* individual Hf atom on the (0001) surface of Zn: r²SCAN+rVV10 adatom–Zn bond length (shortest) at the most stable site 2.51 Å, perpendicular height over the clean surface's highest atom, in the most favorable site 1.78 Å, net Bader charge at the lowest-energy adsorption site 1.02 e, magnitude of the adatom's Hirshfeld magnetic moment (spin only) at the lowest-energy site 0.00 Bohr magnetons